DFT (r2SCAN) predicts that migration of the Ca_Al–Vac_Al pair in corundum Al2O3 (4- charge state) (remark: 2 of the search's elastic bands or relaxations gave no result, which could hide a lower path; The guest and the vacancy have formal charges of one sign, so they may repel, and be kept together only by the definition) has a barrier to migration along the (0 0 1) plane of 2.55 eV, a highest saddle-point energy for solute jumps of 2.55 eV and an upper limit on E_mig for 3D diffusion of 2.71 eV.
DFT (r2SCAN) gives silicon hopping between interstitial positions in bixbyite Y2O3 (4+ charge state) a migration barrier in all three dimensions of 2.96 eV.
hybrid DFT (HSE06) predicts that B migration by the interstitial mechanism in AlN in P63mc (wurtzite, charge -1, unpaired electrons: 2) (remark: If the spin changes on the way, to 0 unpaired electrons, the barrier in r2SCAN could be as low as 0.70 eV; In HSE06 the form with 0 unpaired electrons is 0.08 eV lower, and its own barrier is 0.64 eV) has a barrier to migration along the (0 0 1) plane of 2.00 eV.
DFT (r2SCAN) gives iodine vacancy (Vac_I) diffusion in rock-salt NaI (1+ charge state) an E_mig for a single NN jump of 4.57 Å of 0.76 eV.